DFT results

According to PW6B95-D3(BJ)//ωB97X-D3(BJ), the pre-reaction complex of the gas-phase ligand exchange GaF₃ + GeH₄ → GaHF₂ + GeH₃F (singlet) (remark: not checked against measurements) has an enthalpy relative to the separated reactants at 298 K of -32.3 kJ mol⁻¹.